Simulation summary

gaseous XeF2 (name: xenon difluoride) was studied in ωB97M-V//ωB97X-D3(BJ), where its weight of F-centered 2p orbitals in the relaxed anion's excess-electron orbital equals 65 %, its weight of Xe-centered 5p orbitals in the relaxed anion's excess-electron orbital equals 33 % and its rms radius of the added electron's orbital at the anion equilibrium geometry equals 1.6 Å.